Within DFT (LDA), NbCu4 in I4/m is found to have a density of states within about 0.2 eV of the Fermi level of 0.656 states/eV per atom.
orthorhombic Co<sub>4</sub>Pd<sub>3</sub>Ni in #71 was studied in r²SCAN-L, where its density of states within about 0.2 eV of the Fermi level equals 0.816 states/eV per atom, its spin polarisation near the Fermi level equals -71.66 % and its largest spin moment on one atom equals 1.951 μB.
Within WC, Ag2Zn5Al in I4/mmm (started as I4/mmm) is found to have a density of states within about 0.2 eV of the Fermi level of 0.311 states/eV per atom.
Within mBEEF, tetragonal TiTa<sub>4</sub>Fe<sub>5</sub> in #123 (+1.2% biaxial strain in the (001) plane) (remark: doubtful) is found to have a density of states within about 0.2 eV of the Fermi level of 0.627 states/eV per atom, a spin polarisation near the Fermi level of 55.45 % and a largest spin moment on one atom of 1.515 μB.
Within DFT (PBEsol), D022 niobium trialuminide is found to have a density of states within about 0.2 eV of the Fermi level of 0.157 states/eV per atom and a mean Fermi velocity of 2.953 10⁵ m/s.
Within DFT (PBEsol), hexagonal Hf<sub>2</sub>ScN in #194 is found to have a density of states within about 0.2 eV of the Fermi level of 1.033 states/eV per atom, a shear modulus (Hill average) of 76.33 GPa, a Young's modulus (Hill average) of 190.6 GPa, an elastic constant C11 of 257.1 GPa, an elastic constant C12 of 77.75 GPa and an elastic constant C13 of 57.59 GPa.
Within DFT (LDA), trigonal Hf<sub>3</sub>S<sub>2</sub>Se<sub>2</sub>Te<sub>2</sub> in #156 (+3.6% shear strain between [1-100] and [0001]) is found to have a density of states within about 0.2 eV of the Fermi level of 0.230 states/eV per atom.
NbVRu3Si2 in R3m was studied in AM05, where its density of states within about 0.2 eV of the Fermi level equals 0.127 states/eV per atom.
monoclinic Ba<sub>3</sub>Cu<sub>2</sub>P<sub>4</sub> in #12 (on the lattice of Ba3Ag2P4) was studied in DFT (PBEsol), where its density of states within about 0.2 eV of the Fermi level equals 0.164 states/eV per atom.
Within DFT (PBEsol), hexagonal Sn<sub>2</sub>GePb in #187 (+1.6% biaxial strain in the (10-10) plane) is found to have a density of states within about 0.2 eV of the Fermi level of 0.202 states/eV per atom, an energy relative to the unstrained cell of 3.619 meV/atom and a mean in-plane stress, positive in tension of 1.159 GPa.
hexagonal Hf<sub>3</sub>Co<sub>2</sub>Cu<sub>3</sub> in #189 was studied in r²SCAN+rVV10, where its density of states within about 0.2 eV of the Fermi level equals 0.725 states/eV per atom.
Mn2AlZn in P4/mmm was studied in r²SCAN+SOC, where its density of states within about 0.2 eV of the Fermi level equals 0.552 states/eV per atom, its largest spin moment on one atom equals 3.216 μB and its largest orbital moment on one atom, in size equals 0.007 μB.
Within DFT (r2SCAN), Cr3Co in Pm-3n is found to have a density of states within about 0.2 eV of the Fermi level of 0.815 states/eV per atom, a spin polarisation near the Fermi level of 7.55 % and a largest spin moment on one atom of 1.469 μB.
Within DFT (r2SCAN), Ta4AuC2As in P-6m2 (+0.8% biaxial strain in the (0001) plane) (remark: doubtful: the average over energy may be far from the value at the Fermi level itself, and can even change the other way) is found to have a density of states within about 0.2 eV of the Fermi level of 0.301 states/eV per atom.
hexagonal LaLi<sub>3</sub>Al<sub>2</sub> in #191 was studied in sX-LDA (remark: doubtful: the cells may differ in a second way, such as a distortion that only some of them made, so their differences needn't come from the stated change), where its density of states within about 0.2 eV of the Fermi level equals 0.647 states/eV per atom.
monoclinic InGa<sub>4</sub>P<sub>2</sub>N<sub>2</sub>Sb in #8 (at 7.5 GPa) was studied in DFT (LDA), where its density of states within about 0.2 eV of the Fermi level equals 0.099 states/eV per atom.
Within vdW-DF2, orthorhombic CaMg<sub>2</sub>Ir in #63 is found to have a density of states within about 0.2 eV of the Fermi level of 0.419 states/eV per atom.
Sc2FeVO6 in R3 was studied in DFT (PBEsol) (remark: doubtful), where its density of states within about 0.2 eV of the Fermi level equals 0.388 states/eV per atom, its spin polarisation near the Fermi level equals -100 % and its largest spin moment on one atom equals 3.454 μB.
Within optB88-vdW, tetragonal MgLuAg<sub>2</sub> in #123 is found to have a density of states within about 0.2 eV of the Fermi level of 0.528 states/eV per atom and a mean Fermi velocity of 6.331 10⁵ m/s.
Within SCAN+rVV10, tetragonal Ni<sub>8</sub>Mg in #139 (on the lattice of Ni8Al) is found to have a density of states within about 0.2 eV of the Fermi level of 0.955 states/eV per atom, a spin polarisation near the Fermi level of -65.74 % and a largest spin moment on one atom of 0.610 μB.
tetragonal CaZn<sub>3</sub>In in #107 (+2% biaxial strain in the (100) plane, other dimensions held) was studied in DFT (r2SCAN), where its density of states within about 0.2 eV of the Fermi level equals 0.409 states/eV per atom, its energy relative to the unstrained cell equals 5.881 meV/atom and its mean in-plane stress, positive in tension equals 2.360 GPa.
Within DFT (PBEsol), rhombohedral Fe<sub>5</sub>Co<sub>2</sub>Ni in #160 (+1.2% biaxial strain in the (0001) plane) is found to have a density of states within about 0.2 eV of the Fermi level of 1.069 states/eV per atom, a spin polarisation near the Fermi level of -62.12 %, a largest spin moment on one atom of 2.652 μB, an energy relative to the unstrained cell of 4.522 meV/atom and a mean in-plane stress, positive in tension of 5.285 GPa.
B31 nickel monosilicide was studied in hybrid DFT (HSE06), where its density of states within about 0.2 eV of the Fermi level equals 0.183 states/eV per atom.
Within DFT (PBEsol), orthorhombic HfTi<sub>5</sub>Ga<sub>2</sub>O<sub>2</sub> in #38 is found to have a density of states within about 0.2 eV of the Fermi level of 0.615 states/eV per atom, a shear modulus (Hill average) of 79.99 GPa, a Young's modulus (Hill average) of 206.5 GPa, a Poisson's ratio (Hill average) of 0.291, a longitudinal speed of sound in a polycrystal of 6.144 km/s and a transverse speed of sound in a polycrystal of 3.337 km/s.